Calculated properties

PBEsol + Landauer transport predicts that the Σ3 (111)[1-10] symmetric tilt grain boundary in bcc W (remark: the same calculation in r2SCAN missed its lab check) has a Sharvin-corrected specific resistance of 1.41 fΩ m², a mean electron reflection probability of 56.7 % and an areal Landauer conductance of 0.4027 ×10¹⁵ S/m². PBEsol + Landauer transport gives the Σ29 (423)[11-2] symmetric tilt grain boundary in fcc Rh (remark: the same calculation in r2SCAN missed its lab check) a Sharvin-corrected specific resistance of 0.401 fΩ m², a mean electron reflection probability of 47.5 % and an areal Landauer conductance of 1.185 ×10¹⁵ S/m².